Calculated properties

Within rev-vdW-DF2, the band of the C-C stretch of CH bonded to two C and Hf (mixed with the bend of CH bonded to two C and Hf; the higher in wavenumber of 2 such; 4 modes per cell) at the reacting site before the step O-Hf(C5H5)2Cl* + H2O → O-Hf(C5H5)2(OH)* + HCl (earlier: HfCp2Cl2 binds at O-H and loses Cl as HCl) on α-cristobalite SiO2(101) with a single-silanol density of 4.9 nm⁻² (A_cell = 1.6 nm²) is found to have a mean length of the stretching bonds of 1.421 Å.